DFT results

Q: What does DFT-r2SCAN give for barium manganese oxide (Ba<sub>3</sub>Mn<sub>2</sub>O<sub>7</sub>) [Imm2, #44]?
A: The ρ<sub>calc</sub> is 6.380 g cm⁻³, the mean nearest-neighbor separation is 2.086 Å, the lattice constant a is 3.891 Å, the b-axis length is 20.95 Å, the c is 4.049 Å and the average Mn-site bond length (6 nearest neighbors) is 1.969 Å.